DFT results

crystal, symmetry, system, functional, remark, result
AgCu4Bi, "F-43m, #216", "substitutional magnesium on the silver site, site fraction 1/4", LDA, doubtful, density of states within about 0.4 eV of the Fermi level 0.249 states/eV per atom
Ti2Pt9Zn, "P4/mmm, #123", "substitutional silver on the platinum site (site 4 of 4), site fraction 1/18", PBEsol, -, density of states within about 0.4 eV of the Fermi level 0.445 states/eV per atom
LaPo, "Fm-3m, #225", "neutral polonium-site vacancy, 32-site supercell", r2SCAN, -, density of states within about 0.4 eV of the Fermi level 0.789 states/eV per atom
Ti2NbB4, "Immm, #71", -, HSE06, -, density of states within about 0.4 eV of the Fermi level 0.213 states/eV per atom
L10 VRh, -, "substitutional silver on the vanadium site, site fraction 1/16", PBEsol, -, density of states within about 0.4 eV of the Fermi level 1.077 states/eV per atom
Ca2Pt4ZnSn3, P-4m2, "neutral Zn interstitial, 30-atom cell", PBEsol, -, density of states within about 0.4 eV of the Fermi level 0.463 states/eV per atom
La2Pt3InGa4, "P-4m2, #115", "neutral antisite gallium on the lanthanum sublattice, 30-site supercell", HSE06, -, density of states within about 0.4 eV of the Fermi level 0.432 states/eV per atom
YScCu2Ga2, P-3m1, "Ta substituting for Sc, 1 in 6", optPBE-vdW, -, density of states within about 0.4 eV of the Fermi level 0.598 states/eV per atom
IrRhCo2, "I-4m2, #119", "neutral cobalt-site vacancy (site 2 of 2), 36-site supercell", PBEsol, -, density of states within about 0.4 eV of the Fermi level 1.403 states/eV per atom; spin polarisation near the Fermi level -11.34 %; net spin moment of the cell 17.02 μB; largest spin moment on one atom 1.141 μB
MgHf2Ni9, P4/mmm, "W substituting for Hf, 1 in 8", r2SCAN, -, density of states within about 0.4 eV of the Fermi level 0.471 states/eV per atom; spin polarisation near the Fermi level -39.46 %; net spin moment of the cell 3.49 μB; largest spin moment on one atom 0.469 μB
La2Au4ZnGa3, P-4m2, "In substituting for Ga (5-fold site), 1 in 12", HISS, -, density of states within about 0.4 eV of the Fermi level 0.437 states/eV per atom
Ag5Al2, "P-1, #2", -, PBEsol, -, density of states within about 0.4 eV of the Fermi level 0.276 states/eV per atom
Ru3PtGa4, "R-3m, #166", "substitutional cadmium on the gallium site (14-fold site), site fraction 1/16", HSE06, -, density of states within about 0.4 eV of the Fermi level 0.228 states/eV per atom
In3Ga3N5As, "Cm, #8", "substitutional carbon on the nitrogen site (site 4 of 5), site fraction 1/15", HSE12s, -, density of states within about 0.4 eV of the Fermi level 0.030 states/eV per atom
Sc3Ir2Co, P-3m1, -, vdW-DF2, -, density of states within about 0.4 eV of the Fermi level 0.379 states/eV per atom; spin polarisation near the Fermi level 16.27 %; largest spin moment on one atom 0.699 μB
La5Ag3, P4/mmm, "Y substituting for La (next to 8 Ag and 6 La), 1 in 20", PBEsol, -, density of states within about 0.4 eV of the Fermi level 1.154 states/eV per atom
RhPd3Ge4, "Pm, #6", -, rev-vdW-DF2, -, density of states within about 0.4 eV of the Fermi level 0.292 states/eV per atom
Hf6PtBi, Pm-3, "neutral Bi vacancy, 32-atom cell", HSE06, -, density of states within about 0.4 eV of the Fermi level 0.661 states/eV per atom
Cu2Ge, "P4/nmm, #129", -, LDA, -, density of states within about 0.4 eV of the Fermi level 0.331 states/eV per atom
D03 Fe3Si, -, "substitutional rhenium on the iron site (next to 8 Fe), site fraction 1/24", optB88-vdW, -, density of states within about 0.4 eV of the Fermi level 0.986 states/eV per atom; spin polarisation near the Fermi level 23.67 %; net spin moment of the cell 34.11 μB; largest spin moment on one atom 2.523 μB
LiCu3MnSe4, "P-43m, #215", "neutral antisite copper on the manganese sublattice, 36-site supercell", LDA, -, density of states within about 0.4 eV of the Fermi level 0.558 states/eV per atom; spin polarisation near the Fermi level 40.40 %; net spin moment of the cell 6.953 μB; largest spin moment on one atom 2.715 μB
Ni3AgCoCuSn2, "Pm, #6", -, PBEsol, -, density of states within about 0.4 eV of the Fermi level 0.837 states/eV per atom; spin polarisation near the Fermi level -21.40 %; largest spin moment on one atom 0.673 μB; energy of mixing from Ni3AgCu2Sn2 and Ni3AgCo2Sn2 in the Pm structure 17.46 meV/atom
Hf3Te2, "I4/mmm, #139", "substitutional lead on the hafnium site (13-fold site), site fraction 1/15", rev-vdW-DF2, -, density of states within about 0.4 eV of the Fermi level 0.559 states/eV per atom
Cu5Al11, "P4mm, #99", -, HSE06, -, density of states within about 0.4 eV of the Fermi level 0.277 states/eV per atom